The (Ti_Hf + F_O) complex in HfO₄Si (I4₁/amd) (charge -1, spin 1, about Cs symmetry, nucleus: O with 1 Si at 1.60 Å, 1 Hf at 2.17 Å and 1 Ti at 2.19 Å, 2.19 Å from the atom with the most spin, mean of 2 alike) was studied in HSE06, where its isotropic ¹⁷O hyperfine coupling a equals 3.13 MHz, its axial ¹⁷O hyperfine coupling b (A∥ = a + 2b) equals 0.44 MHz, its quadrupole coupling eQVzz/h of ¹⁷O equals -2.74 MHz, its field-gradient asymmetry η equals 0.86, its net spin on the atom (in its Voronoi cell) equals 0.026 electrons and its net s spin on the atom (in its PAW sphere) equals -0.001 electrons.
the formation of IrCl(CO)₂ and SiCl₃OC(CH₃)(CHC(CH₃)(O)) from Ir(acac)(CO)₂ and SiCl₄ via gas-phase ligand exchange (acac: acetylacetonate) was studied in ωB97X-D3(BJ), where its reaction entropy at 298 K and 1 bar equals 33.7 J/(mol K).
The etch step (*N)2Si(OH)2 + HF(g) → (*N)SiF(OH)2 + *NH (HF breaking the Si-N back bond; once the site has reacted with 1 H2O; the site also has a dative bond to *NH2) on NH₂/NH-terminated β-Si₃N₄(0001) (6.0 NH₂/nm², 6.0 NH/nm²) (computational cell spanning 1.50 nm² in the surface plane) was studied in transition-state theory on r2SCAN+rVV10 (remark: this method missed its lab check on barriers; a higher saddle may lie on the way; a lower path may exist; includes the relief of any strain from the step before), where its log10 of the rate of crossing the barrier in s⁻¹ (from the gas at 1 Torr, per free site, 250 °C) equals -0.8, its log10 of the rate of crossing the barrier in s⁻¹ (from the gas at 1 Torr, per free site, 600 °C) equals 0.6, its log10 of the rate constant of crossing the barrier in s⁻¹ (from the adsorbed state, 25 °C) equals -7.1, its log10 of the rate constant of crossing the barrier in s⁻¹ (from the adsorbed state, 250 °C) equals 1.4 and its log10 of the rate constant of crossing the barrier in s⁻¹ (from the adsorbed state, 600 °C) equals 5.9.
Be:HfO₂ in the antipolar Pbca phase, 3.12 cation% Be, with compensating V_O on 1.56% of O sites (coherent with the (001) plane of the polar phase at +2% biaxial strain, in its own most stable orientation, one SQS supercell (Hf₃₁BeO₆₃)) was studied in r2SCAN (remark: not checked against measurements), where its shortest edge of the pseudocubic cell equals 4.935 Å, its middle edge of the pseudocubic cell equals 5.146 Å and its longest edge of the pseudocubic cell equals 5.353 Å.
the Sb_3 cluster on α-cristobalite SiO₂(101) (2.4 OSiMe3/nm², 2.4 OH/nm²) (lowest total energy among the structures sampled, no cluster-surface reaction) was studied in r2SCAN+rVV10 (remark: this method missed its lab check; may include a change of the surface itself; an atom lies within the surface), where its binding energy per atom against free atoms (positive if bound) equals 1.89 eV.
Sr on Hf's site next to W on Hf's site in monoclinic HfO2 (P21/c) (charge 0, atom: O with 1 W at 1.83 Å, 1 Hf at 2.21 Å and 1 Sr at 2.49 Å, 1.8 Å from the defect) was studied in r2SCAN ΔSCF (remark: such values missed their lab check), where its core-level O 1s binding-energy shift (relative to the same site in the perfect crystal) equals 0.64 eV, its core-level O 1s binding-energy shift (relative to the mean over O's sites in the perfect crystal) equals 0.40 eV, its initial-state part of the O 1s shift (relative to the same site in the perfect crystal) equals 1.12 eV and its final-state (screening) part of the O 1s shift (relative to the same site in the perfect crystal) equals -0.48 eV.
a near-interface arsenic vacancy in the HfO₂/In-terminated InAs(001) stack (IF 1, upper cation-terminated (001) InAs face against HfO₂, depth 1.9 Å in InAs, NN: 4 In) was studied in HSE06 (remark: one site in one model), where its net spin moment (charge state -1) equals 0.00 μB and its shortest distance across the vacancy, In-In (charge state -1) equals 2.82 Å.
Within RPBE, diffusion of F along the Σ11 (113)[11̄0] symmetric tilt GB in fcc Rh (remark: the same calculation in r2SCAN missed its lab check) is found to have an activation energy including any defect formation (along [1-10]) of 1.51 eV, an activation energy including any defect formation (along [33-2]) of 2.01 eV, an activation energy in the easiest direction minus the bulk's of -0.81 eV and an activation energy in the easiest direction minus the bulk's, plus the segregation energy of -1.54 eV.
The V_Si–B complex in CoSi (P2₁3) (B adjacent to 7 Co and 6 Si) was studied in r2SCAN+rVV10 on rescaled r2SCAN geometries (remark: not checked against measurements), where its binding energy of interstitial B to the vacancy (positive if they attract, without zero-point energy) equals 4.19 eV and its binding energy of interstitial B to the vacancy (positive if they attract, with zero-point energy from r2SCAN) equals 4.26 eV.
Within rev-vdW-DF2, the reaction Ti(N(CH3)2)3(Cp)* → Ti(N(CH3)2)2(Cp)* + N(CH3)2* on Si-terminated C54-TiSi2(111) precovered with 13.2 H per nm² (1.82 nm² of surface per periodic cell) (remark: this method missed its lab check on clean surfaces' barriers; the surface itself rearranges; counts from the reactant's rearranged layer; the top may be too high, as its layer is in a higher form than the reactant's; the search may have missed a lower arrangement of the layer; may include a further rebuilding of the surface) is found to have an energy of the transition state relative to the gas-phase reactant of 0.34 eV.
Within r2SCAN, an O atom (bonded to 3 Ga; 3.79 Å from the defect) at an O vacancy holding one H (charge +1; as H on metal; the missing O was bonded to 3 Ga; nearest metals Ga at 1.6 Å, Ga at 2.8 Å, Ga at 2.9 Å, In at 3.1 Å and Ga at 3.5 Å) in amorphous In-Ga oxide (In:Ga = 1:2) (remark: such values missed their lab check; a learned potential made the glass) is found to have a quadrupole coupling C_Q of ¹⁷O of 6.00 MHz and a field-gradient asymmetry η of 0.45.
an K atom dissolved interstitially in amorphous SnO₂ (Fermi level in the centre of the gap) was studied in HSE06 on r2SCAN geometries (remark: not checked against measurements; a learned potential made the glass), where its most stable charge state equals 1 e.
Within a mean-field microkinetic model on rev-vdW-DF2 (worse than guessing on published processes), three-reactant thermal ALD of molybdenum on the Mo(110) facet, with a MoOF₄ dose, then a NH₃ dose, then a H₂ dose (doses: 10 Pa for 2 s then 100 Pa for 10 s then 100 Pa for 10 s, with 5 s purges) (remark: this model missed its lab check; saturation is unsure, as dense layers rebuild the surface; by-products leave only because the model's crowding weakens their binding; self-limited growth, with solid MoN favoured) is found to have a net Mo growth per cycle (300 °C) of 0.21 atoms/nm².
Si-Si cleavage by HF₂⁻(aq) in silicon modeled as the SiH₃-SiH₃ cluster (explicit solvation by 2 further H2O, 1 mol dm⁻³ etchant, by an associative mechanism) was studied in PBE0-D3(BJ)/SMD//B3LYP-D4 (remark: this method missed its lab check), where its Gibbs energy of the reactant complex relative to the separated reactants (25 °C) equals 30.1 kJ/mol, its Gibbs energy of the first transition state relative to the separated reactants (Si-F forms, 25 °C) equals 69.6 kJ/mol, its Gibbs energy of the first intermediate relative to the separated reactants (adduct, 25 °C) equals 64.0 kJ/mol, its Gibbs energy of the second intermediate relative to the separated reactants (with the bond broken and a new group on the center, 25 °C) equals 101.1 kJ/mol, its Gibbs energy of the third transition state relative to the separated reactants (Si-F forms and 3 H transfers, 25 °C) equals 102.0 kJ/mol and its Gibbs energy of the product complex relative to the separated reactants (25 °C) equals -54.7 kJ/mol.
Within r2SCAN+rVV10, a single gold adatom at the B-type step edge, with its triangular microfacet, on osmium (0001) is found to have a distance to the nearest Os atom (at the step's foot) of 2.70 Å, a Bader charge (at the step's foot) of -0.28 e and a magnitude of its Hirshfeld spin moment (at the step's foot) of 0.00 μB.
Within RPBE, Al₃Ta (I4/mmm) (D0₂₂, (110)[11̄0] shear, other stress components relaxed) (remark: not checked against measurements; in r2SCAN an instability sets in before the peak) is found to have an engineering shear strain at the peak stress of 17.5 %.